ordered ZrVSi$_{0.5}$Ge$_{0.5}$ (I4mm) by PET-OMat-S (machine-learned potential) -> C$_{44}$ 93.29 GPa, ν$_{VRH}$ 0.287
In$_{3}$Y$_{3}$RhCuZn (P$\bar{6}$2c) by MACE-MPA-0 (machine-learned potential) -> C$_{44}$ 56.23 GPa, ν$_{VRH}$ 0.312, longitudinal acoustic velocity (polycrystalline average) 4.150 km/s, polycrystalline transverse sound velocity 2.171 km/s, Debye temperature (elastic) 259.2 K
LiGaSnSe$_{4}$ (I$\bar{4}$) by MACE-MPA-0 (machine-learned potential) -> C$_{44}$ 21.32 GPa, ν$_{VRH}$ 0.238, longitudinal acoustic velocity (polycrystalline average) 2.982 km/s, polycrystalline transverse sound velocity 1.749 km/s, Debye temperature (elastic) 191.5 K
Ir$_{3}$Sn$_{4}$ (R$\bar{3}$m) by MACE-MPA-0 (machine-learned potential) -> C$_{44}$ 64.51 GPa, ν$_{VRH}$ 0.372, longitudinal acoustic velocity (polycrystalline average) 4.110 km/s, polycrystalline transverse sound velocity 1.853 km/s, Debye temperature (elastic) 226.9 K
anti-CdI2-type Ta$_{2}$C by SevenNet-l3i5 (machine-learned potential) -> C$_{44}$ 91.04 GPa, ν$_{VRH}$ 0.335, longitudinal acoustic velocity (polycrystalline average) 5.108 km/s, polycrystalline transverse sound velocity 2.546 km/s, Debye temperature (elastic) 352.6 K
FePt$_{7}$Si$_{2}$ (I4/mmm) by MACE-MPA-0 (machine-learned potential) -> C$_{44}$ 72.67 GPa, ν$_{VRH}$ 0.351, longitudinal acoustic velocity (polycrystalline average) 4.412 km/s, polycrystalline transverse sound velocity 2.115 km/s, Debye temperature (elastic) 284.6 K
CaYSe$_{2}$ (R$\bar{3}$m) by SevenNet-l3i5 (machine-learned potential) -> C$_{44}$ 38.49 GPa, ν$_{VRH}$ 0.305, longitudinal acoustic velocity (polycrystalline average) 4.325 km/s, polycrystalline transverse sound velocity 2.291 km/s, Debye temperature (elastic) 260.4 K
Ca7Bi3O2 (I4/mmm) by MACE-MPA-0 (machine-learned potential) -> C$_{44}$ 27.40 GPa, ν$_{VRH}$ 0.209, longitudinal acoustic velocity (polycrystalline average) 3.953 km/s, polycrystalline transverse sound velocity 2.396 km/s, Debye temperature (elastic) 265.5 K
Mg2Zn3S4Se (I-4m2) by PET-OMat-S (machine-learned potential) -> C$_{44}$ 30.53 GPa, ν$_{VRH}$ 0.320, longitudinal acoustic velocity (polycrystalline average) 5.217 km/s, polycrystalline transverse sound velocity 2.685 km/s, Debye temperature (elastic) 319.5 K
La3CuSnS7 (P63) by SevenNet-0 (machine-learned potential) -> C$_{44}$ 22.42 GPa, ν$_{VRH}$ 0.317, longitudinal acoustic velocity (polycrystalline average) 3.957 km/s, polycrystalline transverse sound velocity 2.050 km/s, Debye temperature (elastic) 237.9 K
SnS$_{2}$ (P4$_{2}$/nmc) by MACE-MPA-0+D3(BJ) (machine-learned potential) -> C$_{44}$ 13.47 GPa, ν$_{VRH}$ 0.304
Ca$_{2}$V$_{2}$Ni$_{11}$Pd (I4/mmm) by SevenNet-0 (machine-learned potential) -> C$_{44}$ 48.37 GPa, ν$_{VRH}$ 0.375, longitudinal acoustic velocity (polycrystalline average) 4.901 km/s, polycrystalline transverse sound velocity 2.194 km/s, Debye temperature (elastic) 313.9 K
CaNiN (P4$_{2}$/mmc) by PET-OMat-S (machine-learned potential) -> C$_{44}$ 43.67 GPa, ν$_{VRH}$ 0.278, longitudinal acoustic velocity (polycrystalline average) 6.669 km/s, polycrystalline transverse sound velocity 3.699 km/s, Debye temperature (elastic) 498.8 K
Pd5Hg (P4/mmm) by PET-OMAD-S (machine-learned potential) -> C$_{44}$ 76.58 GPa, ν$_{VRH}$ 0.380, longitudinal acoustic velocity (polycrystalline average) 4.215 km/s, polycrystalline transverse sound velocity 1.853 km/s, Debye temperature (elastic) 250.7 K
Ti$_{4}$C$_{3}$Sb (R$\bar{3}$m) by PET-OMAD-S (machine-learned potential) -> C$_{44}$ 85.50 GPa, ν$_{VRH}$ 0.264, longitudinal acoustic velocity (polycrystalline average) 7.208 km/s, polycrystalline transverse sound velocity 4.080 km/s, Debye temperature (elastic) 586.1 K
Ru2NiSnSi2 (P4/mmm), on the lattice of Ru2NiGeSi2 by GGA-PBEsol (remark: doubtful: a control may not isolate what it is meant to, or may not be quite as described) -> C$_{44}$ 100.1 GPa
Zn$_{2}$AuAl (P4/mmm) by GGA-PBEsol -> C$_{44}$ 5.08 GPa, ν$_{VRH}$ 0.428
LaAgO (P4/nmm) by MACE-MPA-0 (machine-learned potential) -> C$_{44}$ 18.62 GPa, ν$_{VRH}$ 0.284, longitudinal acoustic velocity (polycrystalline average) 3.601 km/s, polycrystalline transverse sound velocity 1.978 km/s, Debye temperature (elastic) 236.9 K
ZrAgAl (P$\bar{6}$2m) by PET-OMAD-S (machine-learned potential) -> C$_{44}$ 72.94 GPa, ν$_{VRH}$ 0.307, longitudinal acoustic velocity (polycrystalline average) 5.230 km/s, polycrystalline transverse sound velocity 2.758 km/s, Debye temperature (elastic) 348.4 K
HfWSi (P$\bar{6}$2m) by PET-OMat-S (machine-learned potential) -> C$_{44}$ 119.9 GPa, ν$_{VRH}$ 0.288, longitudinal acoustic velocity (polycrystalline average) 4.937 km/s, polycrystalline transverse sound velocity 2.692 km/s, Debye temperature (elastic) 350.6 K
DyAgSe2 (R-3m) by MACE-MPA-0 (machine-learned potential) -> C$_{44}$ 4.44 GPa, ν$_{VRH}$ 0.386
ZnTiPt$_{6}$ (P4/mmm) by PET-MAD-S 1.6 (machine-learned potential) -> C$_{44}$ 95.18 GPa, ν$_{VRH}$ 0.313, longitudinal acoustic velocity (polycrystalline average) 4.108 km/s, polycrystalline transverse sound velocity 2.142 km/s, Debye temperature (elastic) 289.7 K
ordered Ba$_{0.5}$Sr$_{0.5}$ZnSi (P$\bar{6}$m2) by PET-OMAD-S (machine-learned potential) -> C$_{44}$ 28.68 GPa, ν$_{VRH}$ 0.207, longitudinal acoustic velocity (polycrystalline average) 4.534 km/s, polycrystalline transverse sound velocity 2.755 km/s, Debye temperature (elastic) 312.2 K
Mn$_{3}$FeCo$_{4}$ (P4/mmm) by GGA-PBEsol -> C$_{44}$ 142.0 GPa, ν$_{VRH}$ 0.277, longitudinal acoustic velocity (polycrystalline average) 6.626 km/s, polycrystalline transverse sound velocity 3.683 km/s, Debye temperature (elastic) 547.4 K
Mn$_{5}$Ge (P$\bar{6}$2m) by MACE-MPA-0 (machine-learned potential) -> C$_{44}$ 36.90 GPa, ν$_{VRH}$ 0.331, longitudinal acoustic velocity (polycrystalline average) 4.985 km/s, polycrystalline transverse sound velocity 2.505 km/s, Debye temperature (elastic) 372.2 K
PbBi2ZrO6 (R3) by MACE-MPA-0+D3(BJ) (machine-learned potential) -> C$_{44}$ 25.48 GPa, ν$_{VRH}$ 0.390, longitudinal acoustic velocity (polycrystalline average) 3.433 km/s, polycrystalline transverse sound velocity 1.461 km/s, Debye temperature (elastic) 195.1 K
Pd2Ni2Al (I4/mmm) by PET-OMat-S (machine-learned potential) -> C$_{44}$ 97.35 GPa, ν$_{VRH}$ 0.407
Au$_{5}$NiP (P4/mmm) by PET-OMat-S (machine-learned potential) -> C$_{44}$ 23.67 GPa, ν$_{VRH}$ 0.415, longitudinal acoustic velocity (polycrystalline average) 3.162 km/s, polycrystalline transverse sound velocity 1.203 km/s, Debye temperature (elastic) 157.1 K
Rh4NiAgZn6 (I4/mmm) by MACE-MPA-0 (machine-learned potential) -> C$_{44}$ 80.06 GPa, ν$_{VRH}$ 0.326, longitudinal acoustic velocity (polycrystalline average) 4.740 km/s, polycrystalline transverse sound velocity 2.408 km/s, Debye temperature (elastic) 334.0 K
InGa$_{2}$B$_{2}$As$_{5}$ (R3m) by MACE-MPA-0 (machine-learned potential) -> C$_{44}$ 27.14 GPa, ν$_{VRH}$ 0.314, H$_{V}$ (empirical estimate) 4.307 GPa, longitudinal acoustic velocity (polycrystalline average) 4.525 km/s, polycrystalline transverse sound velocity 2.356 km/s, Debye temperature (elastic) 284.4 K
CoCu$_{4}$ (P4$_{2}$/m) by MACE-MPA-0 (machine-learned potential) -> C$_{44}$ 85.00 GPa, ν$_{VRH}$ 0.325, longitudinal acoustic velocity (polycrystalline average) 4.871 km/s, polycrystalline transverse sound velocity 2.481 km/s, Debye temperature (elastic) 363.4 K
WNi$_{2}$Si$_{3}$ (R3m) by PET-OMat-S (machine-learned potential) -> C$_{44}$ 62.36 GPa, ν$_{VRH}$ 0.357, longitudinal acoustic velocity (polycrystalline average) 5.503 km/s, polycrystalline transverse sound velocity 2.595 km/s, Debye temperature (elastic) 361.2 K